Computed values

Au12Ag3Cu (P4/mmm) by r2SCAN+SOC => density of states within about 0.4 eV of the Fermi level 0.285 states/eV per atom
Zr4CuC2N (11-20) surface (R-3m), 6.6 Å thick layer by r2SCAN => density of states within about 0.2 eV of the Fermi level 0.501 states/eV per atom
CsLiTiF6 (P312) by N12-SX => computed smallest direct gap 6.932 eV
Sc3ZnN (Imma), point defect Zn_N[0], supercell of 30 atoms by r2SCAN+D3(BJ) => computed gap between filled and empty levels 0.000 eV
La2Rh3Zn (R-3m) by r2SCAN => density of states within about 0.4 eV of the Fermi level 0.441 states/eV per atom
CsSrBiBr6 (P312) by PET-OMAD-S+D3(BJ) (machine-learned potential) (remark: doubtful: it relaxed to a cell whose proportions differ from the given one's by over 8%) => shear modulus (Hill average) 2.90 GPa, Young's modulus (Hill average) 8.14 GPa, elastic constant C11 22.93 GPa, elastic constant C12 16.67 GPa, elastic constant C13 9.92 GPa, elastic constant C33 13.76 GPa
MgCdGe2P4 (I-4), point defect Ag_Cd, sublattice concentration 1/5 by r2SCAN => substitution energy 1.28 eV
MgMn2Cl6 (C2/m) by rVV10 (remark: not the ground state) => bulk modulus 26 GPa